compound  symmetry  system  functional  result
rhombohedral Fe4Co3Ni  R-3m, no. 166  neutral vacant Ni site, 32-atom supercell, referenced to the pure elements  DFT (r2SCAN)  E_f 1.28 eV
Cu4AlGa3O8  C2/m  -  DFT (r2SCAN)  formation energy from the elements -1.73 eV per atom